When a neutral Ni vacancy in titanium platinum nickel silicide Ti3Pt2NiSi3 (space group P3m1) (36-atom simulation cell) is calculated with GGA-PBEsol, the calculated widest gap near the Fermi level is 0.577 eV and the calculated gap between filled and empty levels is 0.577 eV. We ran HISS on the CuAlSeTe (010) surface (space group Cc) (d_slab = 8.2 Å) and found that its calculated band gap is 2.6 eV. When an Os substitutional on Fe in Nb2V3Fe intermetallic (space group R-3m) (1/4 substitution) is calculated with MS-B86bl, the density of states within about 0.4 eV of the Fermi level is 0.966 states/eV per atom. When a Hg substitutional on Zn (site 4 of 4) in Ir3Zn7 intermetallic (space group P-1) (1/21 substitution) is calculated with r2SCAN+rVV10, the substitution energy is 1.0 eV.